First-principles data

## LuCoGa5 (P4/mmm)
r2SCAN meta-GGA results
bulk modulus K: 101 GPa